{"compound": "CsPbPdCl6", "space_group": "No. 5", "method": "r2SCAN+rVV10", "conduction-band effective mass at 20° from [10−1] [m_0]": 12, "electron mass parallel to the b-axis [m_0]": 13, "conduction-band effective mass at 17° from [101] [m_0]": 18}
{"compound": "Ba2PtAu3In4", "space_group": "P-4m2", "method": "r2SCAN meta-GGA", "Bader volume averaged over Ba sites [Å³]": 27.2, "Bader volume averaged over Pt sites [Å³]": 27.7, "Bader volume averaged over Au sites [Å³]": 29.5, "Bader volume averaged over In sites [Å³]": 22.3}
{"compound": "Tm5Os4Ge10", "space_group": "No. 127", "method": "r2SCAN meta-GGA", "enthalpy of formation [eV per atom]": -0.6}
{"compound": "Cs2Gd6N2Te7", "space_group": "No. 12", "method": "r2SCAN+rVV10", "C11 [GPa]": 46.5, "C12 [GPa]": 17.8, "C13 [GPa]": 30.4, "C22 [GPa]": 75.6, "C23 [GPa]": 24.6, "C33 [GPa]": 57.1}
{"compound": "Cs4Ni3F10", "space_group": "No. 64", "method": "r2SCAN+U", "electron effective mass for density of states calculations [m_0]": 16, "effective density of states in the conduction band at room temperature [cm⁻³]": 1.6e+21, "spacing of the two lowest conduction bands in the spin channel of the CBM [eV]": 0.00, "hole mass [m_0]": 38, "density of states effective mass of holes [m_0]": 12, "valence-band effective DOS at room temperature [cm⁻³]": 1e+21}
{"compound": "NiPtSb4", "space_group": "No. 10", "method": "r2SCAN meta-GGA", "Vzz(Ni) [×10²¹ V/m²]": 1.47, "ηQ(Ni)": 0.28, "absolute value of eQV_zz/h at the nickel nucleus [MHz]": 5.75, "highest nuclear quadrupole resonance frequency of nickel [MHz]": 2.91}
{"compound": "Ta6NbW", "space_group": "No. 65", "method": "r2SCAN meta-GGA", "C44 [GPa]": 65.1, "C55 [GPa]": 69.4, "C66 [GPa]": 65.4}
{"compound": "HfCrP", "space_group": "No. 189", "method": "r2SCAN meta-GGA", "remark": "metallic, and in good metals electrons carry most of the heat", "Pugh's ductility index (B/G)": 1.49, "longitudinal speed of sound [km s⁻¹]": 5.66, "speed of sound (transverse waves) [km s⁻¹]": 3.37, "Debye velocity [km s⁻¹]": 3.73, "θ_Debye [K]": 453, "lower limit of lattice thermal conductivity [W m-1 K-1]": 1.1}
{"compound": "NaGaCr2O8", "space_group": "No. 12", "method": "r2SCAN meta-GGA", "Pugh's ductility index (B/G)": 1.48, "longitudinal speed of sound [km s⁻¹]": 4.99, "speed of sound (transverse waves) [km s⁻¹]": 2.98, "Debye velocity [km s⁻¹]": 3.30, "θ_Debye [K]": 417, "lower limit of lattice thermal conductivity [W m-1 K-1]": 1.1}
{"compound": "BaCaCuSi3", "space_group": "No. 69", "method": "r2SCAN meta-GGA", "distance between the nearest copper and silicon atoms [Å]": 2.27, "distance between the nearest calcium and silicon atoms [Å]": 3.30, "distance between the nearest barium and silicon atoms [Å]": 3.36}
{"compound": "Y2MgIr4Ge3", "space_group": "No. 115", "method": "r2SCAN meta-GGA", "reflectance at 450 nm [%]": 49, "reflectance at 550 nm [%]": 47, "reflectance at 633 nm [%]": 49, "reflectance at 650 nm [%]": 50}
{"compound": "LiCeSnCl6", "space_group": "No. 163", "method": "r2SCAN+U", "saturation magnetization [T]": 0.047}
{"compound": "NaLa(SO4)2", "space_group": "No. 2", "method": "r2SCAN meta-GGA", "absolute value of eQV_zz/h at the lanthanum nucleus [MHz]": 15.9, "highest nuclear quadrupole resonance frequency of lanthanum [MHz]": 3.10}
{"compound": "SrCa2Ag9", "space_group": "R-3m", "method": "r2SCAN meta-GGA", "lightness in the CIE L*a*b* color space": 93, "CIE 1976 a* coordinate": -1, "CIE b*": 6, "chroma C*": 6}
{"compound": "Au6Ga2Sb", "space_group": "No. 12", "method": "r2SCAN meta-GGA", "enthalpy of formation [eV per atom]": 0.0}
{"compound": "Mn2Si2O7", "space_group": "No. 63", "method": "r2SCAN+U", "hole effective mass along [010] [m_0]": 4.3, "hole effective mass along [100] [m_0]": 8.9, "mh* (∥ c) [m_0]": 19}